According to DFT (r2SCAN), the tantalum tungsten boride TaW3B4 (Pmm2, no. 25) (remark: metallic, and in good metals electrons carry most of the heat) has a κ_el at 300 K from the Wiedemann–Franz relation of 54 W/(m K), a ratio of bulk modulus to shear modulus of 1.63, a longitudinal wave velocity of 6.40 km/s, a speed of sound (transverse waves) of 3.72 km/s, a mean sound velocity v_m of 4.12 km/s, a T_Debye of 560 K and a lower limit of lattice thermal conductivity of 1.6 W/(m K).
At the hybrid DFT (HSE06) level, KNaS2O7 (P-1) shows a calculated smallest valence-to-conduction band separation at the same k-point of 7.57 eV and a calculated band gap with SOC of 7.51 eV.
According to hybrid DFT (HSE06), Eu2Sr2Sb2O (I4/mmm, no. 139) has a calculated E_gap of 0.61 eV.
According to r2SCAN+rVV10, KCuTiBr6 (C2) has an energy separation between the two highest valence bands of 0.03 eV.
At the DFT (r2SCAN) level, lanthanum oxyorthosilicate (C2/c, no. 15) shows a number of electrons in occupied 5d states per La atom of 1.1, an occupied La 5d band center relative to the valence band maximum of -2.06 eV, a number of electrons in occupied 4f states per La atom of 0.2, an occupied La 4f band center relative to the valence band maximum of -1.08 eV, a number of electrons in occupied 3p states per Si atom of 0.9 and an occupied Si 3p band center relative to the valence band maximum of -3.57 eV.
According to r2SCAN+rVV10, In2ClF (P2_1/m, no. 11) has a m_e* of 0.33 m₀.
According to DFT (r2SCAN), the tantalum sulfide Ta5S8 (P6_3/mmc, no. 194) has a 5d-projected local density of states at the Fermi level per eV per tantalum atom of 0.74 and a 3p-projected local density of states at the Fermi level per eV per sulfur atom of 0.077.
According to DFT (r2SCAN), SrLaAlS4 (P21/m) has a number of electrons in occupied 5d states per La atom of 1.7, a number of electrons in occupied 4f states per La atom of 0.2, an occupied La 4f band center relative to the valence band maximum of -1.51 eV, a number of electrons in occupied 3p states per Al atom of 1.7, a number of electrons in occupied 3p states per S atom of 4.9 and an occupied S 3p band center relative to the valence band maximum of -1.99 eV.
At the DFT (r2SCAN) level, intermetallic Hf5Ru4Pd (P4/mmm, no. 123) shows a reflectance at a wavelength of 450 nm of 43 %, a reflectance at a wavelength of 550 nm of 47 %, a reflectance at a wavelength of 633 nm of 49 % and a reflectance at a wavelength of 650 nm of 50 %.
According to r2SCAN+rVV10, Li2AgLaBr6 (R3) has a number of electrons in occupied 4d states per Ag atom of 9.9, an occupied Ag 4d band center relative to the valence band maximum of -1.71 eV, a number of electrons in occupied 5d states per La atom of 1.6, a number of electrons in occupied 4f states per La atom of 0.2, an occupied La 4f band center relative to the valence band maximum of -1.40 eV and a number of electrons in occupied 4p states per Br atom of 5.5.
At the DFT (r2SCAN) level, intermetallic RhPd6Pt (P4/mmm, no. 123) shows a L* of 88, a redness (a*) of 1, a colour coordinate b* of 3 and a CIELAB chroma C* of 3.
At the DFT (r2SCAN) level, intermetallic BaLaMg2Ru (P4/mmm, no. 123) shows an electric field gradient V_zz at Ba of -3.09 ×10²¹ V/m², an EFG asymmetry parameter η at the Ba site of 0.00, a magnitude of e²qQ/h at the Ba site of 17.6 MHz, a Ba NQR frequency ν_NQR (highest line) of 8.81 MHz, an electric field gradient V_zz at La of 17.0 ×10²¹ V/m² and an EFG asymmetry parameter η at the La site of 0.00.